PbMgCd2F8 (No. 10) | r²SCAN shifted to the HSE06 gap | refractive index at long wavelengths 1.59 | electronic permittivity 2.53 | refractive index at 589 nm 1.61 | birefringence at long wavelengths 0.029 | birefringence at 589 nm 0.028 | Abbe number 42
K3BiS3 (P213) | r²SCAN+rVV10 shifted to the HSE06 gap | refractive index at long wavelengths 2.12 | electronic permittivity 4.49 | refractive index at 589 nm 2.25 | Abbe number 10 | onset of direct absorption at 1 per μm 3.42 eV | calculated onset above band gap 0.00 eV
Ho6NpO12 (No. 148) | r²SCAN shifted to the HSE06 gap | refractive index at long wavelengths 1.98 | electronic permittivity 3.94 | refractive index at 589 nm 2.02 | birefringence at long wavelengths 0.052 | birefringence at 589 nm 0.056 | Abbe number 35
C9H17B9FeO2 (No. 2) | r²SCAN+rVV10 shifted to the HSE06 gap | refractive index at long wavelengths 1.82 | electronic permittivity 3.32 | refractive index at 589 nm 1.86 | birefringence at long wavelengths 0.101 | birefringence at 589 nm 0.127 | Abbe number 29
Al2GeO4(OH)2 (No. 15) | r²SCAN shifted to the HSE06 gap | refractive index at long wavelengths 1.68 | electronic permittivity 2.82 | refractive index at 589 nm 1.69 | birefringence at long wavelengths 0.029 | birefringence at 589 nm 0.029 | Abbe number 71
Ca4Al6WO16 (I-4) | r²SCAN shifted to the HSE06 gap | refractive index at long wavelengths 1.63 | electronic permittivity 2.64 | refractive index at 589 nm 1.64 | birefringence at long wavelengths 0.001 | birefringence at 589 nm 0.001 | Abbe number 50
BaY2GeN4 (No. 63) | r²SCAN shifted to the HSE06 gap | refractive index at long wavelengths 2.47 | electronic permittivity 6.09 | refractive index at 589 nm 2.63 | birefringence at long wavelengths 0.068 | birefringence at 589 nm 0.111 | onset of direct absorption at 1 per μm 2.30 eV
C12H16N6O6 (No. 14) | r²SCAN+rVV10 shifted to the HSE06 gap | refractive index at long wavelengths 1.79 | electronic permittivity 3.22 | refractive index at 589 nm 1.89 | birefringence at long wavelengths 0.473 | birefringence at 589 nm 0.650 | onset of direct absorption at 1 per μm 3.27 eV
Cs2Cu2HfTe4 (No. 21) | r²SCAN+rVV10 shifted to the HSE06 gap | refractive index at long wavelengths 2.50 | electronic permittivity 6.27 | refractive index at 589 nm 2.76 | birefringence at long wavelengths 0.111 | birefringence at 589 nm 0.160 | onset of direct absorption at 1 per μm 2.50 eV
CaLaCuGaO5 (No. 8) | r²SCAN shifted to the HSE06 gap | refractive index at long wavelengths 2.02 | electronic permittivity 4.06 | refractive index at 589 nm 2.09 | birefringence at long wavelengths 0.212 | birefringence at 589 nm 0.284 | Abbe number 16
K2MnBr5 (No. 107) | r²SCAN+U+rVV10 shifted to the HSE06 gap | refractive index at long wavelengths 2.36 | electronic permittivity 5.58 | refractive index at 589 nm 1.31 | birefringence at long wavelengths 0.647 | birefringence at 589 nm 0.219 | onset of direct absorption at 1 per μm 1.20 eV
Li4GdBiO6 (No. 5) | r²SCAN shifted to the HSE06 gap | refractive index at long wavelengths 1.96 | electronic permittivity 3.83 | refractive index at 589 nm 2.02 | birefringence at long wavelengths 0.058 | birefringence at 589 nm 0.064 | Abbe number 20